GGA-PBEsol run on ZnPtAs2 (R3m), (11-20) surface, 4.0 Å film finished: E_vac − E_VBM = 4.9 eV
r²SCAN run on MgCdS2 (P3m1) finished: cell length a = 4.093 angstrom, c-axis lattice parameter = 6.627 angstrom, ρ = 3.469 g cm⁻³, mean NN distance = 2.477 angstrom, smallest interatomic separation = 2.454 angstrom